Calculated properties

(1,3-cyclohexadiene)(p-cymene)ruthenium adsorbed on Cu2O(100) with a bridging OH density of 5.6 nm⁻², as a model of the native oxide on Cu (1.43 nm² cell) was studied in HSE06-D3(BJ)//r2SCAN+rVV10 (remark: not checked against measurements; crowded by its periodic images), where its ΔE_ads for the molecularly adsorbed state (negative = stable) equals -1.43 eV.
the Si(NH2)2(OH)-OSiH3 + HF2⁻ reaction in water (Si–O cleavage, silicon oxynitride cluster model) (3 further explicit waters, etchant at 1 mol/L, associative path) was studied in ωB97M-V/SMD//B3LYP-D4 (remark: this method missed its lab check), where its electronic energy of the third intermediate (an adduct) with respect to the isolated reactants equals -141.2 kJ mol⁻¹, its electronic energy of the fourth saddle point (Si–O dissociation step) relative to the separated-reactant asymptote equals -63.4 kJ mol⁻¹ and its ΔEel(separated reactants → product complex) equals -104.5 kJ mol⁻¹.